First-principles data

## Sr2BaO3 in P-3m1, No. 164
PBEsol results
mean long-wavelength refractive index: 2.013
linear birefringence (e-ray index minus o-ray index): -0.002

## WZn2MgN4 in I-42m, No. 121
PBEsol results
mean long-wavelength refractive index: 2.534
linear birefringence (e-ray index minus o-ray index): 0.189

## CaLi4N2 in I41/amd, No. 141
PBEsol results
mean long-wavelength refractive index: 2.473

## CaSr2O3 in P-3m1, No. 164
PBEsol results
mean long-wavelength refractive index: 1.974
linear birefringence (e-ray index minus o-ray index): 0.002

## BaLi4P2 in R-3m, No. 166
PBEsol results
mean long-wavelength refractive index: 2.926

## SrLi4Sb2 in R-3m, No. 166
PBEsol results
mean long-wavelength refractive index: 3.097

## Li6NCl3 in P-3m1
PBEsol results
mean long-wavelength refractive index: 1.887
linear birefringence (e-ray index minus o-ray index): -0.024

## MoZnN2 in P63/mmc, No. 194
PBEsol results
mean long-wavelength refractive index: 3.772

## In2GaAl2P5 in I-4m2
PBEsol results
mean long-wavelength refractive index: 3.143

## CaNaTeI in R3m, No. 160
PBEsol results
mean long-wavelength refractive index: 2.193
linear birefringence (e-ray index minus o-ray index): -0.095

## CuNa2RbO2 in I4mm, No. 107
PBEsol results
mean long-wavelength refractive index: 1.870

## Al2Ga2InP5 in Imm2, No. 44
PBEsol results
mean long-wavelength refractive index: 3.124

## Zn3Cd3MgS7 in R3m, No. 160
PBEsol results
mean long-wavelength refractive index: 2.432

## GeHfO3 in R3m, No. 160
PBEsol results
mean long-wavelength refractive index: 2.220
linear birefringence (e-ray index minus o-ray index): -0.089

## SnSi6C7 in R3m, No. 160
PBEsol results
mean long-wavelength refractive index: 2.749
linear birefringence (e-ray index minus o-ray index): 0.085

## HfLu2MgO6 in R-3, No. 148
PBEsol results
mean long-wavelength refractive index: 2.039
linear birefringence (e-ray index minus o-ray index): -0.245

## CdBaOS in P63mc, No. 186
PBEsol results
mean long-wavelength refractive index: 2.275

## Sc2InAl3N6 in P-3m1
PBEsol results
mean long-wavelength refractive index: 2.792

## HfSn2GeO8 in C2/m
PBEsol results
mean long-wavelength refractive index: 2.144

## Sr3SSe2 in Immm
PBEsol results
mean long-wavelength refractive index: 2.288

## ZnCd3Mg2S6 in P-4m2, No. 115
PBEsol results
mean long-wavelength refractive index: 2.330

## MgCaSe2 in P4/mmm, No. 123
PBEsol results
mean long-wavelength refractive index: 2.573

## Na2Rb2STe in P4mm, No. 99
PBEsol results
mean long-wavelength refractive index: 2.015

## AlRbSe2 in I4/mcm, No. 140
PBEsol results
mean long-wavelength refractive index: 2.220
linear birefringence (e-ray index minus o-ray index): 0.202